Computed values

SiO₂ glass of ordinary density modelled by the bond-switching method, reaction Si-O + HF → Si-F + H-O of one molecule with one Si-O bond, site selected for a low-lying product state, Si–O distance 1.64 Å, first shell of 4 O for the attacked Si and 2 Si for the leaving O, Si–O–Si = 143° | PBE0-D3(BJ) on r²SCAN+rVV10 geometries (remark: not checked against measurements; the glass is a bond-switching model) | pre-reaction complex (PRC) formation energy from the free gas molecule and the empty glass host -0.32 eV